Calculated properties

| Crystal | Case | Theory | Remark | Energy change on moving the solute from a substitutional site in bulk Si to the segregation site [eV] |
|---|---|---|---|---|
| C substituting for Si at the Σ3 (111)[1-10] symmetric tilt grain boundary in diamond-cubic Si | substituting on the most open Si site, charge 0, one solute atom per 1.16 nm² | DFT (r2SCAN) | not checked against measurements | 0.20 |